Computed values

Crystal & Symmetry & Case & measured & Theory & Calculated electronic band gap [eV] \\
\hline
BeZnSe2 & Pna21 & - & - & HSE06 & 3.67 \\
WOCl4 & I4 & -0.5% biaxial strain in the (001) plane & - & r2SCAN+rVV10 & 2.12 \\
ordered Mg0.25Zn0.75Se0.25Te0.75 & R3m & - & - & r2SCAN+D3(BJ) & 1.92 \\
BaGaPO & P3m1 & - & - & ωB97X & 6.78 \\
monoclinic NaN3 & - & - & - & WC & 4.03 \\
Sn4CGe3 & P-4m2 & - & - & HSE06 & 0.00 \\
In2S3 & Imm2 & +2% uniaxial strain along [100] & unstrained In2S3 (I41/amd): band gap 2.1 eV & HSE12 & 2.21 \\
Sc3TiSn2N2 & P3m1 & - & - & HSE12 & 0.00 \\
Ir2ZnAl & Fm-3m & - & - & HSE06 & 0.00 \\
Li2InGaSe4 & I-4 & - & - & r2SCAN & 2.39 \\
Ag2ZnSnS3Se & Cm & - & - & r2SCAN0 & 2.14 \\
Y3ZrTi2N6 & C2/m & - & - & r2SCAN & 0.00 \\